Computed values

surface reaction MoF5_ads → MoF4_ads + F_ads on Mo(110) with 10.7 × 10¹⁴ cm⁻² of preadsorbed Si, simulation cell of 1.12 nm² in the surface plane
functional: harmonic transition-state theory on rev-vdW-DF2
remark: this method missed its lab check on clean surfaces' barriers; may be too fast, as any rise to the separated fragments isn't counted
log10 of the reaction probability per incident gas molecule at 300 °C: 0.0

non-crystalline In-Ga oxide of metal composition In:Ga = 1:5, O atom (bonded to 2 In and 2 Ga at 1.91 to 2.41 Å), defect-free, melt-quenched sample 4
functional: r²SCAN with semicore states
remark: such values missed their lab check; a learned potential made the glass; the sign means little, as η is near 1
C_Q (e²qQ/h) of ¹⁷O: -1.87 MHz

F occupying the oxygen site in amorphous 3:2:1 In-Ga-Zn oxide, where the removed O had bonds to Ga (1.88 Å), Zn (1.98 Å) and In (2.36 and 2.58 Å)
functional: HSE06
remark: a learned potential made the glass; not checked against measurements; one site in one model
Fermi level, counted upwards from the conduction band minimum, at which the ion takes two electrons and parts into a neutral O vacancy and a distant ion (charge +1): 0.89 eV

fluorinated rutile GeO2(110), with 5.6 terminal F and 5.6 bridging F per nm², recoil ejection of Ge from the surface, kick along the outward normal to the Ge atom, which has 4 Ge-O and 2 Ge-F bonds to the surface and lies 1.96 Å below the highest atom, 1.07 nm² cell at 0 K, one trajectory after a recoil of 17.16 eV, the departing fragment being the kicked atoms with any ligands that hung on them, less any that have broken away
functional: r²SCAN molecular dynamics
elevation gain of the departing fragment at 94.39 fs: 3.55 Å
elevation gain of the departing fragment at 111.81 fs: 4.09 Å
elevation gain of the departing fragment at 129.59 fs: 4.51 Å

a-InGaZnO (In:Ga:Zn = 1:2:1), O atom (bonded to 2 Ga and 1 Zn; 3.28 Å from the defect) at an O vacancy with one H 3.3 Å away (charge -1; as H on metal; the missing O was bonded to 2 Ga and 1 Zn; the metals nearest to the vacant site are In at 1.5 Å, Ga at 1.8 Å, Zn at 2.1 Å, In at 3.2 Å and Ga at 3.3 Å)
functional: r²SCAN
remark: not checked against measurements; a learned potential made the glass; metals trap two of the electrons, and in HSE06 such forms are almost never as stable as charge +1; without the cell's charged background, about 0.2 eV higher per unit of positive charge; with the core hole its sign may differ
initial-state chemical shift of the O 1s binding energy from its mean in the defect-free film: 0.25 eV
initial-state O 1s core-level binding energy shift relative to the same atom in the defect-free structure: -0.01 eV

parallel bilayer of H-WTe2 on HfS2 in AbC CaC stacking, stacking sequence read from the bottom up, capital letters denote anions, lattice-matched by strain
functional: LDA
remark: not checked against measurements; rough, as the gap is nearly or fully closed
energy relative to AbC AbA stacking: 84.57 meV per unit cell
vertical separation between the closest atomic planes of neighboring layers: 3.709 Å
ΔV (top vacuum − bottom vacuum): 504.6 mV

zinc-blende ZnS(110) with as many H2S as top-layer Zn, one in three dissociated to SH and H, surface S atom (bonded to 3 Zn, and to Zn of the adsorbate; 2.0 Å below the adsorbate-free surface's top heavy atom) beside the adsorbed product of the step S-H* + ZnEt2 → S-ZnEt* + C2H6, adsorbate coverage of 0.82 per nm²
functional: PBEsol ΔSCF on r²SCAN+rVV10 geometries
remark: its lab check passed, but had no case like this; the surface is metastable, as it has a lower form; the product may have lower forms
BE(S 2p3/2) relative to E_vac of the surface prior to adsorption (single-line experimental calibration): 166.47 eV
S 2p3/2 BE shift from the substrate signal: 0.00 eV

first transition state in the aqueous cleavage of the Si-H bond of SiH2(GeH3)-H (a cluster model of SiGe) by NH2O⁻, 3 further explicit waters, etchant at 1 mol/L, associative path; at this point: Si-O forms
functional: B3LYP-D4/C-PCM
remark: the vibrations don't confirm a saddle
silicon–hydrogen separation along the bond to the leaving group: 1.482 Å
imaginary frequency magnitude: 25 1/cm
length of the forming Si–O bond: 2.662 Å
∠(forming bond, bond to LG): 77 deg

Sn(CH3)4 + N2H4 → Sn(NH2NH)(CH3)3 + CH4 (gas-phase protonolysis)
functional: ωB97X-D3(BJ)
Sn-N distance (new bond, first product): 2.04 Å
Sn–N Mayer bond order in the first product (new bond): 0.89
q_Hirshfeld(Sn) in product 1: 0.56 e
new H–C bond length in the second product: 1.10 Å
Mayer bond index for the H-C bond formed in the second product: 1.00

a-InGaZnO (In:Ga:Zn = 5:1:3), O atom (bonded to 1 In and 2 Zn; 1.89 Å from the defect) at an O vacancy holding two H (charge +2; as one H on metal and a hydroxyl; the missing O was bonded to 2 In, 1 Ga and 1 Zn; nearest metals In at 2.2 Å, Zn at 2.2 Å, In at 2.3 Å, Ga at 2.3 Å and In at 3.4 Å)
functional: LAK on r²SCAN geometries
remark: such values missed their lab check; a learned potential made the glass
C_Q (e²qQ/h) of ¹⁷O: 4.24 MHz

OH-terminated m-ZrO2(001) (7.5 bridging OH nm⁻²), adsorbed product of the step O-Hf(NMe2)3* + H2O → O-Hf(NMe2)2(OH)* + HNMe2 (earlier: Hf(NMe2)4 binds at O-H and loses NMe2 as HNMe2), adsorbate coverage of 0.93 per nm²
functional: r²SCAN on r²SCAN+rVV10 geometries
remark: the product may have lower forms
change in vacuum level on adsorption (after minus before): -0.31 eV

clean Ni(111), ordered monolayer of the alcohol C4H10O (R-OH → RO* + ½ H2, R = butyl)
functional: optB88-vdW on rev-vdW-DF2 geometries
remark: this kind of calculation missed its lab check
surface density that minimises the energy per adsorbed molecule (3.85, 4.81 and 5.5 compared): 4.81 molecules/nm²